First-principles data

reaction ScI* + H* → Sc* + HI* on Sc/Si-terminated ScSi(010) (axes c < a < b) by RPBE//rev-vdW-DF2 (remark: this method puts whole depositions too far uphill) -> reaction energy with each species adsorbed separately 2.86 eV
MoO2I2(ads) → MoO2I(ads) + I(ads) on Mo(110) at a H precoverage of 10.7 nm⁻², slab area 1.12 × 10⁻¹⁴ cm² per cell by harmonic transition-state theory on optB88-vdW//rev-vdW-DF2 (remark: the same calculation in rev-vdW-DF2 missed its lab check on clean surfaces' barriers; it may split as it lands; may be too fast, as any rise to the separated fragments isn't counted) -> log10 of the rate constant of the forward reaction in s⁻¹ at 200 °C 11.4, log10 of the rate constant of the forward reaction in s⁻¹ at 300 °C 11.6, log10 of the rate constant of the forward reaction in s⁻¹ at 400 °C 11.7
amorphous In-Ga-Zn-O (In:Ga:Zn = 2:1:3), O atom (bonded to 2 Ga and 1 Zn; 3.91 Å from the defect) at interstitial H (charge -1; as H on metal; nearest metals Zn at 1.6 Å, Zn at 1.7 Å, Zn at 2.8 Å, Zn at 2.8 Å and Ga at 3.0 Å) by r2SCAN (remark: not checked against measurements; a learned potential made the glass; usually not the lowest form at this charge; without the cell's charged background, about 0.2 eV higher per unit of positive charge; with the core hole its sign may differ) -> initial-state O 1s core-level binding energy shift relative to the O average in the defect-free film -0.40 eV, initial-state O 1s core-level shift (CLS) from the same atom's binding energy in the pristine structure -0.58 eV
a-InZnO (In:Zn = 1:2), O atom (neighbours Zn at 1.97 Å (which has 4 O), Zn at 2.02 Å (4 O), Zn at 2.12 Å (5 O), In at 2.44 Å (6 O)), defect-free quenched configuration #3, spectral broadening 1 eV, measured ZnO peak used as the energy calibration standard by r2SCAN with a full core hole (remark: such values missed their lab check; a learned potential made the glass) -> O K-edge XANES onset energy at σ = 0.25 Mb 531.33 eV, O K-edge absorption centroid position in the 528–548 eV window 538.25 eV, location of the 1st of 3 maxima in the O K-edge absorption cross-section 533.2 eV, energy of the 2nd of 3 peaks in the O K-edge XANES 538.5 eV, oxygen K-edge NEXAFS peak position (3rd peak out of 3) 547.3 eV
hydroxylated monoclinic HfO2(-111), with 2.3 terminal OH and 2.3 bridging OH per nm², then modified (OH replaced by F: 3.1 per nm²), recoil ejection of Hf from the surface, kick along the outward normal to the Hf atom, which has 6 Hf-O and 1 Hf-F bonds to the surface and lies 2.01 Å below the highest atom, 1.31 nm² cell at 0 K by PBEsol on r2SCAN geometries (remark: not checked against measurements) -> unrelaxed removal energy of neutral Hf (all atoms fixed) 25.30 eV
intermediate complex in the gas-phase insertion reaction of SiHCl3 with GeH2 forming GeH3SiCl3, 2S+1 = 1, bonds present: old and new, off-path structure by ωB97X-D3(BJ) -> Si–H separation for the bond that undergoes scission in the reaction 1.88 Å, Mayer bond order for the silicon–hydrogen bond that undergoes cleavage in the reaction 0.30, r(Si–Ge) for the bond made in the reaction 2.44 Å, Mayer bond order of the new Si–Ge bond made by the reaction 0.69, r(Ge–H) for the bond made in the reaction 1.63 Å, Mayer bond order of the new Ge–H bond made by the reaction 0.65
reaction Si3H8* → SiH3SiHSiH3* + H* on Si-terminated Mo3Si(110) precovered with 3.7 N(CH3)2 per nm², slab area 1.35 × 10⁻¹⁴ cm² per cell by harmonic transition-state theory on RPBE//rev-vdW-DF2 (remark: the layer rearranges into a higher form than its reference, and a lower one may exist; an adsorbate has partly split; the search may have missed a lower arrangement of the layer) -> log10 of the rate constant of the forward reaction in s⁻¹ at 200 °C 12.3, log10 of the rate constant of the forward reaction in s⁻¹ at 300 °C 12.5, log10 of the rate constant of the forward reaction in s⁻¹ at 400 °C 12.6, common logarithm of the rate constant of the back reaction in s⁻¹ per site, at 300 °C and unit coverages 8.8
O diffusion along the Σ5 (001) twist grain boundary in bcc W by r2SCAN (remark: this method missed its lab check) -> excess energy of O on a substitutional site over the most favorable O configuration there 1.21 eV, relative stability of the O interstitial (energy above the lowest-energy O state there) 0.00 eV
pristine Ag(111), ordered monolayer of the amine C12H27N (R-NH2 → RNH2*, R = dodecyl) by optB88-vdW on rev-vdW-DF2 geometries (remark: not checked against measurements; a small difference, which magnifies errors; at one density or more, not every molecule is bonded to the surface) -> ΔE_rxn per additional molecule for a coverage change from 4.63 to 5.56 nm⁻² (exothermic if negative) -2.6 eV
fluorinated monoclinic ZrO2(-111), with 18.0 F per nm², reaction Zr* + 4 F* + 4 CH3COOH(g) → Zr vacancy + Zr(CH3COO)4(g) + 4 HF(g) at a top Zr atom (originally bonded to 6 F; already out on the surface, 6.4 Å from its lattice site), in a rebuilt form of the surface, 1.33 nm² cell by rev-vdW-DF2//r2SCAN+rVV10 (remark: r2SCAN+rVV10 missed its lab check on which materials etch; the surface has many rebuilt forms, and lower ones may exist; the surface is metastable, as it has a lower form) -> overall ΔE per removed atom 2.67 eV
planar-constrained hexagonal h-ZnO doped with In on 12.5% of cation sites and charge-balanced by 6.25% cation vacancies, zero pressure, one Zn39In6O48 SQS by r2SCAN (remark: not checked against measurements) -> relative energy with respect to the wurtzite phase 61.7 meV per formula unit
ZrO2 in P42/nmc, Gd on Zr's site by r2SCAN with HSE06 band edges (remark: this method missed its lab check) -> upper limit of the stable charge-state range 1 e, lowest stable charge state -1 e